Simulation summary

## Zr<sub>3</sub>TaSi<sub>2</sub> (Fmm2)
r2SCAN+rVV10 results
atomic volume: 18.2 Å³/atom